DFT results

## α-cristobalite SiO2(101) with 4.9 single silanols per nm², reaction O-Mg(C5H5)* + NH3 → O-Mg(NH2)* + CpH (co-reactant's ligand exchange; following O-H* + MgCp2 → O-Mg(C5H5)* + CpH; the grafted Mg is bonded to one O and one OH of the surface), 1.63 nm² cell
RPBE//r2SCAN+rVV10 results
remark: not checked against measurements; other bonds change too
E(separated products) − E(separated reactants): -0.78 eV
energy of the adsorbed products relative to the separated reactants, before desorption: -0.73 eV
ΔE_des of the gaseous product: -0.05 eV

## the reaction Al(C2H5)3* + TaCl5* → Al(C2H5)3Cl* + TaCl4* on Al-terminated Al3Ta(110)
rev-vdW-DF2 results
remark: this method puts whole depositions too far uphill; the program warned about an electronic state
ΔE of reaction with adsorbates at infinite separation: -0.67 eV

## clean Co(0001), reaction MoO2Cl2 → MoO2Cl* + Cl*, 0.84 nm² surface unit cell
optB88-vdW//r2SCAN+rVV10 results
remark: not checked against measurements
energy of the adsorbed products relative to the separated reactants, with surface annealing: -2.69 eV

## loss of one H atom from adsorbed CH3NH to the Ru(10-15) surface, leaving CH3N* and H*
RPBE//rev-vdW-DF2 results
remark: not checked against measurements
ΔE of reaction with adsorbates at infinite separation: -0.11 eV

## the reaction IrF6* + B* → IrF5* + BF* on Ir(211)
rev-vdW-DF2 results
remark: this method puts whole depositions too far uphill
ΔE of reaction with adsorbates at infinite separation: -2.51 eV

## bare TiN(100), reaction Hf(NMe2)4 → Hf(NMe2)3* + NMe2* (Hf(NMe2)4 = tetrakis(dimethylamido)hafnium), 1.16 nm² cell
rev-vdW-DF2//r2SCAN+rVV10 results
remark: not checked against measurements
energy of the adsorbed products relative to the separated reactants: -1.86 eV

## the reaction MoO2I* → MoO2* + I* on Mo(110)
optB88-vdW//rev-vdW-DF2 results
remark: this method puts whole depositions too far uphill; a bond is so stretched that an adsorbate may be little more than its pieces
ΔE of reaction with adsorbates at infinite separation: -0.18 eV

## aminated monoclinic HfO2 (001), bearing 3.8 bridging NH2 per nm² and 3.8 bridging OH per nm², etch step *Hf + *OH + HF(g) + HF(g) → *Hf-F + HF(g) + H2O(g) (HF turning OH into H2O, with a second HF as the proton's relay), surface unit cell of 1.06 nm²
ωB97M-V//r2SCAN+rVV10 results
remark: not checked against measurements; other bonds change too; the surface is metastable, as it has a lower form
energy of reaction between the separated reactants and the separated products: -0.29 eV
ΔE from separated reactants to adsorbed products, prior to desorption: -2.16 eV
E_des,total (both gaseous products): 1.87 eV

## clean Si(001)-(2×1) under −1.5% biaxial strain, reaction N (adatom) + Si (top layer) → N (top layer) + Si (adatom) (an adatom's exchange into the top layer), surface cell area 2.29 nm²
r2SCAN+rVV10 results
remark: not checked against measurements
energy of reaction: 0.52 eV
best-site reaction energy to the product, among the sites sampled: 0.28 eV

## a-MoO3 surface (4.1 OH nm⁻²) representing the native oxide of molybdenum, reaction MoCl5 → MoCl4* + Cl* at a full inhibitor layer of 3-hexyne (bound by hexyne + H* → C6H11*; 2.7 per nm²), 1.46 nm² surface unit cell
optB88-vdW//r2SCAN+rVV10 results
remark: not checked against measurements; a product has no bond to the surface, and might desorb; a surface atom is drawn up, over an unknown barrier; may be too low, as electrons probably enter the slab's coarsely sampled conduction band; one patch of a glass that a learned potential made
energy of the adsorbed products relative to the separated reactants: -1.83 eV

## OH-terminated amorphous Ta2O5 (4.7 OH nm⁻²), reaction C4H12NSi* + H2 → C4H13NSi + H* at a full inhibitor layer of bis(dimethylamino)dimethylsilane (bound by SiMe2(NMe2)2 + H* → SiC4H12N* + C2H7N; 3.1 per nm²), 1.27 nm² surface unit cell
ωB97M-V//r2SCAN+rVV10 results
remark: r2SCAN+rVV10 missed its lab check on layers' densities and losses; one patch of a glass that a learned potential made; the slab has a lower form
E(separated products) − E(separated reactants): 1.61 eV

## CH3CH(CH2)NCHCHNCH(CH3)CH3* dissociation to CH3CH(CH3)NCHCHNC(CH2)CH3* + H* on Ni-terminated δ-Ni2Si(100) (cell axes ordered b < a < c)
RPBE//rev-vdW-DF2 results
remark: not checked against measurements
ΔE of reaction with adsorbates at infinite separation: 0.00 eV

## loss of one H atom from adsorbed Rh(CH2CHCH2) to the Rh(111) surface, leaving Rh(CH2CHCH)* and H*
optB88-vdW//rev-vdW-DF2 results
remark: this method puts whole depositions too far uphill
ΔE of reaction with adsorbates at infinite separation: -0.09 eV

## CH3NH* dissociation to CH3N* + H* on the IrAl(110) surface exposing both Al and Ir
RPBE//rev-vdW-DF2 results
remark: not checked against measurements
ΔE of reaction with adsorbates at infinite separation: -0.17 eV

## amorphous fluorinated silicon oxide (SiOF) with 7 at.% fluorine (simulation cell Si36F8O68), reaction Si-F + H2O → Si-OH + HF of one molecule with one Si-F bond, at one 1.59 Å Si–F bond selected for a low transition-state energy, attacked Si coordinated by 1 F and 3 O, leaving F by 1 Si
r2SCAN on r2SCAN+rVV10 geometries results
remark: the same calculation in r2SCAN+rVV10 missed its lab check on reaction energies; the glass is a bond-switching model
ΔEr (free gas + empty glass → reacted glass + free gaseous byproduct, < 0 if favorable): 0.34 eV

## SiH2N(CH3)2* fragmentation step giving N(CH3)2* + SiH2* on a NiSi(111) slab with an Ni/Si mixed termination
rev-vdW-DF2 results
remark: not checked against measurements
ΔE of reaction with adsorbates at infinite separation: 0.06 eV

## OH-terminated amorphous Al2O3 (7.2 OH nm⁻²), reaction Ru(chd)(CO)3 → Ru(chd)(CO)2* + CO (Ru(chd)(CO)3 = tricarbonyl(1,3-cyclohexadiene)ruthenium), 1.11 nm² surface unit cell
HSE06-D3(BJ)//r2SCAN+rVV10 results
remark: not checked against measurements; one patch of a glass that a learned potential made; other bonds change too; the slab has a lower form
energy of the adsorbed products relative to the separated reactants: -0.07 eV
E(separated products) − E(separated reactants): 0.20 eV
gaseous product desorption energy: 0.27 eV

## otherwise adsorbate-free Si(001)-2×1 at +1.5% in-plane strain, reaction H* + H* → H2(g) (recombinative desorption) at the two atoms of one dimer (Si-H and Si-H), surface cell area 2.44 nm²
rev-vdW-DF2//r2SCAN+rVV10 results
remark: not checked against measurements
ΔE_rxn (separated products): 1.85 eV
E_rxn, adsorbed final state, no desorption: 1.79 eV
ΔE_des of the gaseous product: 0.06 eV

## SiCH3* → CH3* + Si* on the (111) face of CoSi2 terminated by Si
optB88-vdW//rev-vdW-DF2 results
remark: not checked against measurements
ΔE of reaction with adsorbates at infinite separation: 0.33 eV

## the reaction SiCl2F2* → SiCl2F* + F* on Si-terminated NbSi2(10-12)
rev-vdW-DF2 results
remark: not checked against measurements
ΔE of reaction with adsorbates at infinite separation: -0.48 eV

## step in which adsorbed WOCl4 and adsorbed Zn react to give adsorbed WOCl3 and adsorbed ZnCl on W(110)
optB88-vdW//rev-vdW-DF2 results
remark: this method puts whole depositions too far uphill
ΔE of reaction with adsorbates at infinite separation: -0.76 eV

## NH2/NH-terminated amorphous Si3N4 (4.3 NH2/nm², 4.3 NH/nm²), reaction NH2* + MeSO3H → O3SMe* + NH3 (MeSO3H = methanesulfonic acid), 1.16 nm² surface unit cell
rev-vdW-DF2//r2SCAN+rVV10 results
remark: not checked against measurements; its edge-sharing tetrahedra may be unusually reactive; one patch of a glass that a learned potential made; the slab has a lower form
energy of the adsorbed products relative to the separated reactants: -1.28 eV
E(separated products) − E(separated reactants): -0.96 eV
gaseous product desorption energy: 0.32 eV

## reaction Al(N(CH3)2)(Cp)* → Al(Cp)* + N(CH3)2* on Al-terminated θ-CuAl2(001)
optB88-vdW//rev-vdW-DF2 results
remark: this method puts whole depositions too far uphill
ΔE of reaction with adsorbates at infinite separation: 0.66 eV

## reaction TaCp(CO)4* + H* → Ta(CO)4* + CpH* on Si-terminated TaSi2(10-12)
RPBE//rev-vdW-DF2 results
remark: this method puts whole depositions too far uphill; the surface itself rearranges
ΔE of reaction with adsorbates at infinite separation: -0.98 eV

## reaction Ta(N(CH3)2)(NH)* → Ta(HN(CH3)2)N* on N-terminated ε-TaN(10-11)
r2SCAN+rVV10//rev-vdW-DF2 results
remark: this method puts whole depositions too far uphill
ΔE of reaction with adsorbates at infinite separation: 0.43 eV

## clean Cu(111), reaction TiBr4 → TiBr3* + Br*, 0.88 nm² surface unit cell
rev-vdW-DF2//r2SCAN+rVV10 results
remark: not checked against measurements
energy of the adsorbed products relative to the separated reactants: -1.34 eV

## formation of Al(N(CH3)2)3F* and RuF4* from Al(N(CH3)2)3* and RuF5* on the Al termination of RuAl(100)
optB88-vdW//rev-vdW-DF2 results
remark: this method puts whole depositions too far uphill
ΔE of reaction with adsorbates at infinite separation: -2.11 eV

## 4H-SiC(000-1) with single-bilayer steps and hydrogen passivation everywhere but the reaction site, reaction SiH2Cl* + H* → SiH2* + HCl(g) (elimination from an adsorbed fragment; the group's Cl leaves with the other site's H, and its Si atom bonds to that site) at two neighbouring atoms of a step's edge (Si-SiH2Cl and Si-H), surface cell area 2.62 nm²
RPBE//r2SCAN+rVV10 results
remark: not checked against measurements
ΔE_rxn (separated products): 1.88 eV
E_rxn, adsorbed final state, no desorption: 1.90 eV
ΔE_des of the gaseous product: -0.02 eV

## elementary step SiCl2N(CH3)2* → SiClN(CH3)2* + Cl* on the Si-terminated (011) surface of MnP-type RhSi (axes b < a < c)
RPBE//rev-vdW-DF2 results
remark: not checked against measurements
ΔE of reaction with adsorbates at infinite separation: -0.54 eV

## decomposition of an adsorbed C6 chain to adsorbed CCCC and adsorbed C2 on RhAl(110) with mixed Al/Rh termination, chain-C6: a chain of bare carbon atoms
optB88-vdW//rev-vdW-DF2 results
remark: not checked against measurements
ΔE of reaction with adsorbates at infinite separation: 0.40 eV

## reaction MeCpH* → (MeCp)* + H* on Al/Sc-terminated Al3Sc(111), MeCpH: 1-methylcyclopentadiene
r2SCAN+rVV10//rev-vdW-DF2 results
remark: not checked against measurements
ΔE of reaction with adsorbates at infinite separation: -0.78 eV

## non-crystalline Si4O5N2, reaction Si-O + HF → Si-F + H-O of one molecule with one Si-O bond, single typical site: bond length 1.61 Å, Si under attack with 2 O and 2 N neighbors, departing O with 2 Si neighbors and a bond angle of 167°
r2SCAN on r2SCAN+rVV10 geometries results
remark: the same calculation in r2SCAN+rVV10 missed its lab check on reaction energies; a learned potential made the glass
overall reaction energy from the free gas molecule and guest-free glass to the product (negative if downhill): 0.31 eV